Calculated properties

With harmonic transition-state theory on rev-vdW-DF2, we obtain for the reaction Ru(dmbd)(CO)3* + O* → Ru(dmbd)(CO)2* + CO2* on Ru(10-15) precovered with 5.9 O per nm² (1.69 nm² cell, dmbd: 2,3-dimethylbutadiene) (remark: this method missed its lab check on clean surfaces' barriers; the layer rearranges into a higher form than its reference, and a lower one may exist; the search may have missed a lower arrangement of the layer; may be too fast, as any rise to the separated fragments isn't counted) a log10 k$_{fwd}$ (s⁻¹ per site, unit coverages) at 200 °C of 0.6, a log10 k$_{fwd}$ (s⁻¹ per site, unit coverages) at 300 °C of 2.7 and a log10 k$_{fwd}$ (s⁻¹ per site, unit coverages) at 400 °C of 4.3.
Calculations on the reaction Rh(C2H4)2(acac)* → Rh(CH3C(O)CHC(CH2)O)(C2H4)2* + H* on Rh(111) precovered with 5.7 NH per nm² (1.57 nm² cell, acac: acetylacetonate) with harmonic transition-state theory on r2SCAN+rVV10//rev-vdW-DF2 (remark: the same calculation in rev-vdW-DF2 missed its lab check on clean surfaces' barriers; the barrier may be far too high, as the path may not begin at the reactant's lowest pose; the slab's lower magnetic state isn't used; may be too fast, as any rise to the separated fragments isn't counted) yield a 200 °C forward rate constant, log10(k/s⁻¹) of 5.7, a 300 °C forward rate constant, log10(k/s⁻¹) of 6.6 and a 400 °C forward rate constant, log10(k/s⁻¹) of 7.2.
With harmonic transition-state theory on optB88-vdW//rev-vdW-DF2, we obtain for the reaction Zn(C2H5)2* → Zn(C2H5)* + C2H5* on Ir(111) precovered with 1.9 hfac per nm² (1.61 nm² cell, hfac: hexafluoroacetylacetonate) (remark: the same calculation in rev-vdW-DF2 missed its lab check on clean surfaces' barriers; may be too fast, as any rise to the separated fragments isn't counted; further bonds break past the saddle) a 200 °C forward rate constant, log10(k/s⁻¹) of 12.3, a 300 °C forward rate constant, log10(k/s⁻¹) of 12.3, a 400 °C forward rate constant, log10(k/s⁻¹) of 12.3 and a common logarithm of the reaction probability per surface collision from the gas phase at 300 °C, layer blocking not included of 0.0.